a free-standing (110) film of 6 cation layers cut from tetragonal (P42/nmc) ZrO2, indexed on a 3.6 × 3.6 × 5.2 Å cell, at -1.5% biaxial strain, bare / r2SCAN+rVV10 (remark: not checked against measurements) / ΔE_bulk of the parent crystal at the same strain vs. the strain-free m-phase (P21/c) 82.3 meV per cation
a free-standing (101) film of 8 cation layers cut from polar orthorhombic (Pca21) Hf0.5Zr0.5O2, polar axis c, Hf and Zr in alternate planes, at -1.5% biaxial strain, bare, faces named by its polarization as cut / HSE06 on r2SCAN+rVV10 geometries (remark: not checked against measurements) / ΔE_bulk of the parent crystal at the same strain vs. the strain-free m-phase (P21/c) 85.2 meV per cation